{"formula": "Zn2SnGeP4", "sg": "I-4", "xc": "r2SCAN", "bulk elastic modulus [GPa]": 79}